Simulation summary

S segregants at the asymmetric 52.2° Σ75 (3 -4 0)/(2 -11 10) grain boundary in fcc Cu, lowest-energy configuration found, 2.09 solute atoms/nm² by r2SCAN (remark: the solute changed the boundary's structure) → nearest-neighbor S-Cu distance (shortest) 2.25 Å, mean Bader charge QB per S impurity atom -0.79 e, average volume of the Voronoi polyhedra around the S solute atoms 12.4 Å3